First-principles data

compound, case, theory, remark, C_Q(¹⁷O) [MHz]
a-InGaZnO4 cooled at a rate of 3 × 10¹² K/s, "O atom (bonded to 3 In at 2.06 to 2.10 Å), undefected host, quenched structure no. 7", HSE06 on r2SCAN geometries, such values missed their lab check; a learned potential made the glass, 4.96